Calculated properties

According to MACE-MPA-0 (machine-learned potential), AlNb4VN6 (space group P3m1, No. 156) has an average volume per atom of 10.2 Å³ per atom.

According to WC, Mo has a D(E) averaged from about 0.2 eV below to about 0.2 eV above EF of 0.623 states/eV per atom and a mean magnitude of the group velocity on the Fermi surface of 8.039 10⁵ m/s.

At the MACE-MPA-0 (machine-learned potential) level, SrPbO3 (space group Pm-3m) shows a VRH shear modulus G of 57.46 GPa, a Hill Young's modulus EH of 147.1 GPa, an elastic modulus C11 of 223.1 GPa, an elastic modulus C12 of 55.45 GPa, an elastic modulus C44 of 44.44 GPa and a νH of 0.280.

At the PBEsol level, B2 AuZn (space group Pm-3m) (-2% biaxial strain in the (001) plane) shows a D(E) averaged from about 0.2 eV below to about 0.2 eV above EF of 0.235 states/eV per atom, a mean magnitude of the group velocity on the Fermi surface of 14.51 10⁵ m/s, a strain-induced change in total energy of -1.089 meV/atom and a half-trace of the in-plane stress tensor (compression negative) of -0.525 GPa.

According to PBEsol, ordered Ga0.5Al0.5BN2 (space group P3m1, No. 156) (+0.75% biaxial strain in the (0001) plane) has a mh* (harmonic average over directions) of 1.109 mₑ, a strain-induced change in total energy of 1.546 meV/atom and a half-trace of the in-plane stress tensor (compression negative) of 4.165 GPa.

According to PBEsol, ordered Al0.6In0.4N (space group R-3m, No. 166) has a mass per unit volume of 6.325 g/cm^3, an average nearest-neighbor distance of 2.129 Å, an a of 3.031 Å, a c-axis length of 37.66 Å and an average nearest-neighbor distance at the 6-coordinate Al site of 2.088 Å.

According to PBE, C15 LaNi2 (-3% biaxial strain in the (001) plane) (remark: without LO-TO splitting) has a highest Γ-point phonon frequency of 231 cm-1.

According to PBEsol, Ta2NbRu3 (space group P4/mmm, No. 123) (+0.75% shear strain between [100] and [001]) has a D(E) averaged from about 0.2 eV below to about 0.2 eV above EF of 0.758 states/eV per atom, a strain-induced change in total energy of 0.222 meV/atom and a shear stress component of 0.599 GPa.